HfThCl8 (hafnium thorium chloride) (I-4m2), (110) in-plane biaxial strain of +1.5%
functional: r2SCAN meta-GGA
frequency of the lowest Γ-point optical mode (negative values denote imaginary frequencies): 36.84 cm⁻¹
mean electronic dielectric constant ε∞: 3.777
zero-frequency electronic refractive index (directional average): 1.943

Y3Sc2InN6 (C2/m), +3.6% uniaxial strain along [010]
functional: r2SCAN meta-GGA
frequency of the lowest Γ-point optical mode (negative values denote imaginary frequencies): -153.3 cm⁻¹

ordered InSb0.5P0.5 (P-4m2)
functional: DFT (PBEsol)
frequency of the lowest Γ-point optical mode (negative values denote imaginary frequencies): 46.82 cm⁻¹
mean phonon thermal conductivity κph at a temperature of 300 K: 11.81 W/(m K)
κL perpendicular to c at 300 K: 12.65 W/(m K)
c-axis lattice thermal conductivity at 300 K: 10.13 W/(m K)
average lattice thermal conductivity of the isotopically pure crystal at 300 K: 11.86 W/(m K)

CsScGeBr6 (P312), [11-20], [0001] shear strain component = +3%
functional: DFT (PBEsol)
frequency of the lowest Γ-point optical mode (negative values denote imaginary frequencies): 21.61 cm⁻¹
mean electronic dielectric constant ε∞: 3.679
zero-frequency electronic refractive index (directional average): 1.918

intermetallic Ti2TaRe3 (P3m1)
functional: MACE-MPA-0 (machine-learned potential)
frequency of the lowest Γ-point optical mode (negative values denote imaginary frequencies): 122.1 cm⁻¹

Nb2Mo3 (R-3m), at 2 GPa
functional: r2SCAN meta-GGA
frequency of the lowest Γ-point optical mode (negative values denote imaginary frequencies): 202.6 cm⁻¹

Cd3HgS2Se2 (P3m1)
functional: DFT (PBEsol)
frequency of the lowest Γ-point optical mode (negative values denote imaginary frequencies): 22.36 cm⁻¹
mean phonon thermal conductivity κph at a temperature of 300 K: 1.944 W/(m K)
κL perpendicular to c at 300 K: 2.279 W/(m K)
c-axis lattice thermal conductivity at 300 K: 1.276 W/(m K)
average lattice thermal conductivity of the isotopically pure crystal at 300 K: 1.979 W/(m K)

ScSnIO6 (P312)
functional: DFT (PBEsol)
frequency of the lowest Γ-point optical mode (negative values denote imaginary frequencies): 74.17 cm⁻¹

HfMo2Si2C5 (P3m1)
functional: MACE-MPA-0 (machine-learned potential)
frequency of the lowest Γ-point optical mode (negative values denote imaginary frequencies): -51.60 cm⁻¹

intermetallic HfMnRu2 (P4/mmm)
functional: MACE-MPA-0 (machine-learned potential)
frequency of the lowest Γ-point optical mode (negative values denote imaginary frequencies): 124.8 cm⁻¹

ordered W0.5Mo0.5O3 (R3m)
functional: DFT (PBEsol)
frequency of the lowest Γ-point optical mode (negative values denote imaginary frequencies): -25.59 cm⁻¹
mean electronic dielectric constant ε∞: 5.939
zero-frequency electronic refractive index (directional average): 2.437

PbGeTe4 (I422), -0.5% biaxial strain in the (001) plane
functional: HSE06 hybrid DFT
frequency of the lowest Γ-point optical mode (negative values denote imaginary frequencies): -106.8 cm⁻¹

InGa3Al2P6 (Cm)
functional: DFT (PBEsol)
frequency of the lowest Γ-point optical mode (negative values denote imaginary frequencies): 56.74 cm⁻¹
mean electronic dielectric constant ε∞: 9.922
zero-frequency electronic refractive index (directional average): 3.150

intermetallic RuPtCuAl3 (Amm2)
functional: PET-MAD-S 1.6 (machine-learned potential)
frequency of the lowest Γ-point optical mode (negative values denote imaginary frequencies): 90.49 cm⁻¹

intermetallic LaPt2Al (R-3m)
functional: HSE12s
frequency of the lowest Γ-point optical mode (negative values denote imaginary frequencies): 90.47 cm⁻¹

CuIn3Sb2S2 (P-4m2)
functional: DFT (PBEsol)
frequency of the lowest Γ-point optical mode (negative values denote imaginary frequencies): 26.27 cm⁻¹

Ca3Se2Te (P-3m1)
functional: SOGGA
frequency of the lowest Γ-point optical mode (negative values denote imaginary frequencies): 83.81 cm⁻¹

HgCd3STe3 (R3m)
functional: r2SCAN meta-GGA
frequency of the lowest Γ-point optical mode (negative values denote imaginary frequencies): 19.10 cm⁻¹

Be2Zn2SeS3 (C2)
functional: r2SCAN meta-GGA
frequency of the lowest Γ-point optical mode (negative values denote imaginary frequencies): 108.9 cm⁻¹
mean electronic dielectric constant ε∞: 5.434
zero-frequency electronic refractive index (directional average): 2.331

AgBiF4 (silver bismuth fluoride) (P4/mmm)
functional: SevenNet-l3i5 (machine-learned potential)
frequency of the lowest Γ-point optical mode (negative values denote imaginary frequencies): 49.92 cm⁻¹

InNbO4 (indium niobium oxide) (Pnc2), biaxially strained by +2.4% in the (001) plane, cell otherwise fixed
functional: DFT (PBEsol)
frequency of the lowest Γ-point optical mode (negative values denote imaginary frequencies): 113.3 cm⁻¹
mean electronic dielectric constant ε∞: 5.430
zero-frequency electronic refractive index (directional average): 2.330

Zr4CN (Cmmm), +1% biaxial strain in the (010) plane
functional: DFT (PBEsol)
frequency of the lowest Γ-point optical mode (negative values denote imaginary frequencies): 63.33 cm⁻¹

LiGaSSe (I2_12_12_1)
functional: DFT (PBEsol)
frequency of the lowest Γ-point optical mode (negative values denote imaginary frequencies): 83.06 cm⁻¹
mean electronic dielectric constant ε∞: 5.550
zero-frequency electronic refractive index (directional average): 2.356

ZnInAsSe (R3m)
functional: HSE06 hybrid DFT
frequency of the lowest Γ-point optical mode (negative values denote imaginary frequencies): 49.76 cm⁻¹